DFT results

According to rev-vdW-DF2 + harmonic transition-state theory, diffusion of subsurface H toward the Co/Si-terminated CoSi₂(110) surface (9.9 H nm⁻² adsorbed layer with 8 atoms per cell, most weakly bound atom from its lowest-energy site at depth 2.15 to 4.3 Å to its lowest-energy site at depth 0 to 2.15 Å, other atoms of the layer left on the surface, tunneling excluded) (remark: not checked against measurements) has a log₁₀ rate constant (s⁻¹) at 200 °C of 10.9, a log₁₀ rate constant (s⁻¹) at 300 °C of 11.3 and a log₁₀ rate constant (s⁻¹) at 400 °C of 11.6. At the DFT (r2SCAN) level, an O atom (bonded to 1 Ga and 3 Zn; 2.44 Å from the defect) at an O vacancy holding one H (charge +1; as H on metal; the missing O was bonded to 2 Ga and 1 Zn; nearest metals Ga at 1.7 Å, Zn at 2.0 Å, Ga at 2.5 Å, Zn at 2.9 Å and Ga at 3.1 Å) in amorphous ternary oxide containing gallium and zinc in a mole ratio of 2 to 1 (remark: such values missed their lab check; a learned potential made the glass; includes a lasting rearrangement of the glass) shows a ¹⁷O quadrupolar coupling constant C_Q of 3.44 MHz and an asymmetry parameter η of the electric field gradient tensor of 0.66. At the r2SCAN+rVV10 level, a W atom (in a molecule with no bond to the surface; bonded to 6 Cl) of intact adsorbed WCl6 on amorphous SiO2 with 4.1 OH per nm² (coverage 0.69 per nm²) (remark: one small patch, and a learned potential made the glass; the surface is metastable, as it has a lower form) shows a W-Cl bond length (min) of 2.24 angstrom, a d_max(W–Cl) of 2.40 angstrom and a height h above the top non-H atom of the adsorbate-free slab of 0.6 angstrom. At the PBE0-D3(BJ)/SMD//B3LYP-D4 level, the aqueous cleavage of the Sn-O bond of Sn(OH)F2-OSn(OH)3 (a cluster model of SnO2) by acid hydrolysis with H3O⁺ (3 further explicit waters, etchant at 1 mol/L, hydrolysis) (remark: this method missed its lab check; includes the metal's uptake of water; the metal may hold too few waters; forms with a further bridge, which can be much lower, were left out) shows a reactant-complex free energy at 25 °C, referenced to the free reactants of -113.4 kJ mol⁻¹, a Gibbs free energy of activation for Sn–O bond cleavage at 25 °C relative to the separated reactants of -57.6 kJ mol⁻¹ and a relative Gibbs energy of the post-reaction complex (25 °C, separated reactants as zero) of -85.4 kJ mol⁻¹. At the r2SCAN molecular dynamics level, the oxygen recoil atom in InGaZnO₄ (IGZO) (layered, Ga/Zn-ordered structure, axes b < a < c, bonded to 2 Ga and 2 Zn, 182-atom cell at 0 K, kicked about 3° off the line of one of its bonds, towards that neighbour, 3° from pointing at a bonded neighbour, 82° from the c axis, on a line that passes 0.1 Å from the Ga atom 1.9 Å ahead, one trajectory after a recoil of 35.7 eV) shows a number of Ga lattice sites left unoccupied of 0.00, a number of In lattice sites left unoccupied of 0.00, a number of O lattice sites left unoccupied of 1, a number of Zn lattice sites left unoccupied of 0.00, a residual misplaced atom count (interstitial, shifted or anti-site) of 2 and a N_repl (same-species replacements) of 0.00. According to DFT (r2SCAN), substitutional Si on the B site (SiB) in hexagonal boron nitride (μ_tot(q = +1) = 0 μB, μ_tot(q = 0) = 1 μB) (remark: one vibration describes it poorly; from an extrapolated curve; such barriers missed their lab check, and real ones can be far lower) has a classical barrier to electron trapping by the defect in charge state +1, from configuration-coordinate curves of 0.02 eV, a non-radiative electron-capture barrier by Marcus theory, starting from charge state +1 of 0.00 eV and a Marcus barrier for hole capture in charge state 0 of 0.09 eV. At the harmonic transition-state theory on optB88-vdW//rev-vdW-DF2 level, the reaction IrCp(CO)2* → Ir(cyclo[CCHCHCHCH])(CO)2* + H* on Ir(111) precovered with 3.7 NH per nm² (slab cell with a surface area of 1.61 nm²) (remark: the same calculation in rev-vdW-DF2 missed its lab check on clean surfaces' barriers; the layer has a lower arrangement that the search missed; the layer rearranges into a higher form than its reference, and a lower one may exist; the search may have missed a lower arrangement of the layer; may be too fast, as any rise to the separated fragments isn't counted) shows a log10(s_r) at 300 °C, with s_r the reactive sticking coefficient without blocking by the layer of 0.0. At the RPBE on r2SCAN+rVV10 geometries level, a polar orthorhombic HfO₂(001) thin film (space group Pca2_1) with nickel-terminated NiSi₂(001) top and bottom electrodes shorted together (8 cation layers thick, fluorite-type NiSi₂ strained to match the film, abrupt interfaces, single domain, polarization relative to cubic fluorite) (remark: the same calculation in r2SCAN+rVV10 missed its lab check; the electrode is strained by up to 6.7%; includes any change in the interface's bonding) shows a ferroelectric modulation of the electron barrier height (polarisation away from minus towards the electrode) of -0.51 eV.